Compound  Case  Functional  Remark  Co solute magnetic moment [Bohr magnetons]
Co at the Σ11 (113)[1$\bar{1}$0] symmetric tilt grain boundary in fcc Cu  substitutional solute on the Cu site, 4.72 atoms nm⁻²  PBEsol  the solute's site lies off the boundary plane  1.28